Calculated properties

PET-MAD-S 1.6 (machine-learned potential) gives a Ge-for-In substitution (GeIn) in hexagonal CuIn [P63/mmc] (1 in every 12 substituted) a ΔE_sub of 0.41 eV.
DFT-PBEsol gives a neutral Ni vacancy defect (VNi) in rhombohedral Ba4NiO6 [R-3c] (44-atom host supercell, chemical potentials taken from the elemental phases) an E_form of 4.49 eV.
rVV10 gives an isolated sheet of monoclinic Ti2ZrMoTe8 [P2/m] (N = 2 layers) (remark: not the ground state; doubtful) a DOS spin polarization near E_F of 4.02 %.
DFT-r2SCAN predicts that orthorhombic Ca3TaN3 [Cmcm] has a volume of 17.1 Å³ per atom.
DFT-PBEsol gives the monoclinic V4Cr3 (010) surface [Cm] (5.8 Å thin film) a D(E) averaged from about 0.2 eV below to about 0.2 eV above E_F of 1.468 states/eV per atom.
r2SCAN+D3(BJ) gives the orthorhombic Mg2SiO4 (010) surface [Fddd] (4.7 Å thin film) an E_vac − E_VBM of 7.52 eV.
DFT-r2SCAN predicts that Ta2Si [I4/mcm] has an a of 6.172 Å, a unit-cell edge length c of 5.044 Å, a mass density of 13.48 g/cm^3, an average nearest-neighbour interatomic distance of 2.595 Å and a minimum atomic pair distance r_min of 2.522 Å. Experimentally, it has a = 6.157, c = 5.039 Å (Al2Cu type, tetragonal) and a density of 13.54 g/cm³ (tetragonal, X-ray density).
DFT-HSE06 predicts that triclinic BeCd2Hg2S5 [P1] has a volume of 22.9 Å³ per atom.
DFT-PBEsol gives the orthorhombic LaCo2Ga5 (100) surface [Immm] (6.0 Å thin film) a work function φ of 4.07 eV.
SCAN+rVV10 predicts that tetragonal VTiTaO6 [P42nm] has a maximum site-projected spin moment of 1.765 μB.
DFT-r2SCAN gives the hexagonal Y3Pd2Sn3 (10-10) surface [P-62m] (19.6 Å thin film) a surface energy σ of 1.33 J/m².
DFT (LDA) gives trigonal TaPt2S2Se4 [P3m1] a D(E) averaged from about 0.4 eV below to about 0.4 eV above E_F of 0.274 states/eV per atom.
N12 predicts that monoclinic SrCaAl2O5 [Cm] (remark: doubtful: it includes the strain energy of another functional's geometry) has a mixing energy relative to Ca2Al2O5 and Sr2Al2O5 in the Ima2 structure of 13.78 meV per atom.
DFT-HSE06 gives tetragonal NbVCo2 [P4/mmm] a calculated band gap E_g of 0.00 eV.
DFT-PBEsol gives the (110) surface of VCo4Al5 [P4/mmm] (7.9 Å film) a D(E) averaged from about 0.2 eV below to about 0.2 eV above E_F of 0.704 states/eV per atom.
HSE12 gives monoclinic InAl3P4 [Pc] a calculated widest gap in the density of states around E_F of 2.829 eV and a calculated energy gap between occupied and unoccupied states of 2.829 eV.